1. wurtzite GaN (space group P63mc), Li on Ga's site next to Zn on Ga's site, net spin 1 μB at charge -2 and 0 μB at charge -3: HISS (remark: the pair isn't bound at some charges; such values missed their lab check) emission linewidth at 0 K for electron capture by the -2 charge state 0.48 eV, FWHM at 0 K of the luminescence from hole capture by a centre of charge -3 0.44 eV
2. diamond cubic Si (space group Fd-3m), As on Si's site next to Pt on Si's site, net spin 0 μB at charge +1 and 1 μB at charge 0: DD-r²SCAN (remark: such values missed their lab check) FWHM at 0 K of the luminescence from hole capture by a centre of charge 0 0.12 eV
3. HfZrO4 (space group Pc), La on Zr's site next to a vacancy of O, on the O site with 1 Hf + 2 Zr neighbours at a mean 2.11 Å, net spin 0 μB at charge +1 and 1 μB at charge 0: DFT (r2SCAN) (remark: the host also self-traps holes; such values missed their lab check) FWHM at 0 K of the luminescence from hole capture by a centre of charge 0 0.49 eV
4. β-silicon nitride (space group P6$_{3}$/m, No. 176), carbon substituting for silicon (C$_{\mathrm{Si}}$), net spin 1 μB at charge -3 and 0 μB at charge -4: HISS (remark: one charge is never the lowest (negative U); it has rearranged away from the named sites; the same atoms are lower as another defect; an unsure charge correction; such values missed their lab check) FWHM at 0 K of the luminescence from hole capture by a centre of charge -4 0.65 eV